isolated slab with 3 metal-atom layers built from bulk Fm-3m ZrO₂ in the (110) orientation, symmetry-restricted, without adsorbates by r²SCAN on r²SCAN+rVV10 geometries (remark: not checked against measurements) => parent bulk phase energy with the monoclinic (P21/c) bulk set to zero 167.6 meV per cation
substrate-free HfO₂ film 8 cation layers thick, cut parallel to the (100) plane of the tetragonal P42/nmc crystal, Miller indices based on a 3.6 × 3.6 × 5.2 Å unit cell, replacement of 3 O with 2 N, 1 such per 37 Å² cell on each surface by PBEsol on r²SCAN+rVV10 geometries (remark: not checked against measurements) => parent bulk phase energy with the monoclinic (P21/c) bulk set to zero 134.8 meV per cation
a free-standing (010) film of 6 cation layers cut from non-polar orthorhombic (Pbcn) Hf0.5Zr0.5O2, indexed on a 4.9 × 5.7 × 5.2 Å cell, Hf and Zr in alternate planes, with 2 H2O taken up on each face per 26 Å² cell by LDA on r²SCAN+rVV10 geometries (remark: not checked against measurements) => parent bulk phase energy with the monoclinic (P21/c) bulk set to zero 194.4 meV per cation